{"formula": "substitutional W on the Ru site in amorphous Ru70Ta30", "case": "averaged over sites", "xc": "r2SCAN meta-GGA", "remark": "not checked against measurements; a learned potential made the glass; some hops don't start from their lowest state; sites were chosen for an easy hop of the host's atom", "energy gained on bringing a Ru vacancy from far away to a neighbouring site [eV]": 0.17, "energy barrier for hopping into an adjacent Ru vacancy [eV]": 0.37}
{"formula": "substitutional Mg on the Ru site in amorphous Ru50Ta50", "case": "averaged over sites", "xc": "r2SCAN meta-GGA", "remark": "not checked against measurements; a learned potential made the glass; only 1 site gave a value; sites were chosen for an easy hop of the host's atom", "energy gained on bringing a Ru vacancy from far away to a neighbouring site [eV]": 0.01, "energy barrier for hopping into an adjacent Ru vacancy [eV]": 0.52}
{"formula": "substitutional Cu on the Ru site in amorphous Ru72B28", "case": "averaged over sites", "xc": "PBEsol on r2SCAN geometries", "remark": "not checked against measurements; a learned potential made the glass; some hops differ from the host atom's; sites were chosen for an easy hop of the host's atom", "energy gained on bringing a Ru vacancy from far away to a neighbouring site [eV]": 0.05}
{"formula": "substitutional Rh on the Ru site in amorphous Ru50Zr50", "case": "averaged over sites", "xc": "r2SCAN meta-GGA", "remark": "not checked against measurements; a learned potential made the glass; sites were chosen for an easy hop of the host's atom", "energy gained on bringing a Ru vacancy from far away to a neighbouring site [eV]": -0.01, "energy barrier for hopping into an adjacent Ru vacancy [eV]": 0.92}